First-principles data

monoclinic Hf<sub>0.5</sub>Zr<sub>0.5</sub>O<sub>2</sub>, space group P21/c, doped with scandium (6.25% of cation sites) and containing 1.56% compensating oxygen vacancies, ε<sub>xx</sub> = ε<sub>yy</sub> = +2% referred to the polar phase's (001) plane, this phase's own lowest-energy orientation, one SQS realization, Hf<sub>15</sub>Zr<sub>15</sub>Sc<sub>2</sub>O<sub>63</sub>; HSE06 on r2SCAN+rVV10 geometries (remark: not checked against measurements); calculated E<sub>gap</sub> (counting any defect levels): 5.0 eV